formula  symmetry  method  remark  energy of formation [eV per atom]
Au2AgCu  P4/mmm  r²SCAN+D3(BJ)  -  -0.1
CuGe4S2Se3  R3m  r2SCAN  doubtful: it relaxed to a cell whose proportions differ from the given one's by over 8%  -0.2
Mg4ZnSe5  R3m  BLYP  -  -1.3
CsNaPtH2  R3m  LDA  -  -0.2
LaHgSi  P6_3/mmc  LDA  -  -0.6
Na2MoO2S2  C2/c  HSE06  doubtful: it relaxed to a cell whose proportions differ from the given one's by over 8%  -1.4
Heusler MnCo2Ti  -  r2SCAN  doubtful  -0.4
BAl4As5  I-4  MACE-MPA-0 (machine-learned potential)  -  -0.3
AgScSe2  I-42d  PET-MAD-S 1.6 (machine-learned potential)  -  -1.1
MoVS3Te  P3m1  HSE06+D3(BJ)  -  -0.9
CuGePAs  R3m  PBEsol  -  0.0
ZnGa2STeSe2  P1  MS-B86bl  -  -0.5